DFT results

At the r2SCAN level, tetragonal CdMg$_2$S$_3$SeZn [P4/mmm, No. 123] (remark: doubtful: the cell and its end members may not have kept one structure) shows an energy of mixing from Mg2Cd2S3Se and Mg2Zn2S3Se in the P4/mmm structure of 23.82 meV/atom.